tetragonal La₂AgAl₇ (No. 99) by r²SCAN => B0 77 GPa
tetragonal TlCeCu₂F₈ (No. 97) by r²SCAN+U => hole effective mass in the ab plane 27 m_0, effective hole mass along the crystallographic c axis 11 m_0
Y4SiCBi (Cmcm) by r²SCAN => per-atom electron population of the occupied Y(4d) states 2.0, per-atom electron population of the occupied Si(3p) states 3.4, occupied Si 3p band center relative to the Fermi level -2.14 eV, per-atom electron population of the occupied C(2p) states 3.3, occupied C 2p band center relative to the Fermi level -2.75 eV, per-atom electron population of the occupied Bi(6s) states 1.6
tetragonal Cu₂SnSiAs₄ (No. 82) by r²SCAN => C_abs/V of a small sphere in water (400–700 nm) 14 μm²/μm³, C_abs/V of a small sphere in water (700–1350 nm) 13 μm²/μm³
Y2Sc3Ga4 (P21/c) by r²SCAN => total magnetic moment per atom 0.00 μB per atom
orthorhombic K₂F₃ (No. 74) by r²SCAN => density-of-states mass of conduction electrons 11 m_0, 300 K effective density of conduction-band states NC 8.6e+20 per cm³, energy separation to the next conduction band of the same spin 0.00 eV, hole eff. mass 4.8 m_0, density of states effective mass of holes 14 m_0, effective density of states at the valence band edge at room temperature 1.4e+21 per cm³
SrZn2As2 (I4/mmm) by r²SCAN => per-atom electron population of the occupied Zn(3d) states 10, VBM-referenced center of mass of the occupied Zn 3d partial DOS -7.72 eV, per-atom electron population of the occupied As(4s) states 1.8, VBM-referenced center of mass of the occupied As 4s partial DOS -11.02 eV, per-atom electron population of the occupied As(4p) states 4.7, VBM-referenced center of mass of the occupied As 4p partial DOS -2.96 eV
Y5Ag (C2/m) by r²SCAN => average Bader volume per Y atom 28.3 Å^3, average Bader volume per Ag atom 35.7 Å^3
LuCu6O8 (Fm-3m) by HSE06 => max. abs. magnetic moment per Cu atom (within atomic spheres) 0.70 μB, max. abs. magnetic moment per O atom (within atomic spheres) 0.19 μB
Ac2Sc2Ge2C (I4/mmm) by r²SCAN => ρλ along the worst axis 155 ×10⁻¹⁶ Ω m²
orthorhombic K₂RhBr₅ (No. 63) by r²SCAN+rVV10 => E(VB) − E(VB−1) 0.00 eV
monoclinic ZnMoO₄ (zinc molybdate) (No. 15) by r²SCAN+rVV10 => elastic constant C11 234 GPa, elastic constant C12 28.3 GPa, elastic constant C13 119 GPa, elastic constant C22 42.8 GPa, elastic constant C23 32.4 GPa, elastic constant C33 168 GPa
orthorhombic BaCaCuGe₃ (No. 69) by r²SCAN => magnitude of the Ca quadrupole coupling constant 0.260 MHz, highest Ca NQR frequency 0.055 MHz, EFG tensor eigenvalue Vzz for Cu 4.44 ×10²¹ V/m², electric field gradient asymmetry η at the copper nucleus 0.04, magnitude of the Cu quadrupole coupling constant 23.6 MHz, highest Cu NQR frequency 11.8 MHz
triclinic C₁₆H₂₀N₁₀O₈Zn (No. 2) by r²SCAN+rVV10 => per-atom electron population of the occupied Zn(3d) states 10, VBM-referenced center of mass of the occupied Zn 3d partial DOS -3.59 eV, per-atom electron population of the occupied C(2p) states 2.6, VBM-referenced center of mass of the occupied C 2p partial DOS -5.13 eV, per-atom electron population of the occupied O(2p) states 4.9, VBM-referenced center of mass of the occupied O 2p partial DOS -3.20 eV
monoclinic LaMnSe₃ (No. 14) by r²SCAN+rVV10 => formation energy from the elements -1.49 eV atom⁻¹
tetragonal SrCu₃Si (No. 129) by r²SCAN => formation energy from the elements -0.20 eV atom⁻¹